r²SCAN run on FeB-type HfB in Pnma finished: ε1 at 633 nm = 6.9, imaginary relative permittivity (2nk) at 633 nm = 15
r²SCAN run on Sc4IrAg3 in P4/mmm finished: ε1 at 633 nm = -2.8, imaginary relative permittivity (2nk) at 633 nm = 7.3
r²SCAN run on La3Ir3Ga in Cmcm finished: ε1 at 633 nm = 0.51, imaginary relative permittivity (2nk) at 633 nm = 17
r²SCAN run on Sc2HfAlN in P4/mmm finished: ε1 at 633 nm = 19, imaginary relative permittivity (2nk) at 633 nm = 21